| Crystal | Symmetry | Case | Method | Remark | Result |
|---|---|---|---|---|---|
| tetragonal Ga4SnSb3 | I-42m | - | Meep, on r2SCAN | - | WGP extinction ratio at 365 nm 53.3 dB; wire grid polarizer transmission (365 nm) 59 % |
| pyrochlore Y2Pt2O7 | - | - | r2SCAN, quasi-harmonic to first order | - | r²SCAN orientation-averaged coefficient of linear thermal expansion at room temperature 6.0 10⁻⁶/K; average linear thermal expansion coefficient from 300 to 1000 K calculated with r2SCAN 7.3 10⁻⁶/K; Grüneisen γ (300 K, r²SCAN) 1.44; thermal pressure coefficient αK_T at room temperature calculated with r²SCAN 3.70 MPa/K |
| monoclinic Li3LuAt6 | C2 | - | r2SCAN+rVV10 | - | volumetric mass density 6.85 g/cc; decomposition energy ΔE_d (compound minus competing phases) 3 meV atom⁻¹ |
| LaGaN2 | P212121 | - | r2SCAN meta-GGA | - | net spin moment 0.00 μ_B/atom |
| monoclinic CdZnSb2 | P21/c | temperature: 600, bands: hse06, carriers: holes, doping: 19 | perturbation theory (r2SCAN) | - | ε_∞ (AMSET input) 21.9 |
| rhombohedral Ti2B2C | R-3m | - | r2SCAN meta-GGA | - | ΔE_f -1.05 eV/atom |
| CoBO3 | R-3c | - | r2SCAN+U | - | volumetric mass density 4.99 g/cc; decomposition energy ΔE_d (compound minus competing phases) 49 meV atom⁻¹ |
| cubic MgTiN2 | Fd-3m | - | r2SCAN meta-GGA | - | volumetric mass density 4.27 g/cc; decomposition energy ΔE_d (compound minus competing phases) -119 meV atom⁻¹; atomisation energy per atom 5.56 eV/atom |
| monoclinic Be3TeSe2 | Cc | - | r2SCAN+rVV10 | - | net spin moment 0.00 μ_B/atom |
| rhombohedral Tl8CaO5 | R-3m | - | r2SCAN meta-GGA | - | V/N 22.4 Å^3/atom |
| tetragonal Li2Ti3Pd2CuIn3(110) slab | I-4m2 | - | r2SCAN meta-GGA | - | surface energy 1.67 J/m^2 |
| monoclinic Co3RuB5 | Cm | - | r2SCAN meta-GGA | the magnetic order is undecided | largest site-resolved magnetic moment 0.76 μ_B; saturation magnetization 0.27 T; magnitude of the spin polarization at the Fermi level 41 %; energy of the lowest non-ferromagnetic order relative to the ferromagnetic state 4 meV per magnetic atom |
| Sc7InSn4Se16 | R3m | - | r2SCAN+rVV10 | - | computed band gap 0.20 eV |
| Ba3Ta5O15 | P4/mbm | - | r2SCAN meta-GGA | - | photon-energy span of the optically clear window above the lowest-lying plasmon mode 2.68 eV; spectral bandwidth of optical hyperbolicity 0.32 eV; C*_ab 9; L* 36; a* (CIE 1976 L*a*b*) -2; CIELAB b* -8 |
| cubic Fe2CoRu | Fm-3m | - | r2SCAN meta-GGA | - | net spin moment 2.25 μ_B/atom |
| triclinic Bi8Zr3Ti5O28(100) slab | P1 | - | r2SCAN meta-GGA | - | surface energy 0.70 J/m^2 |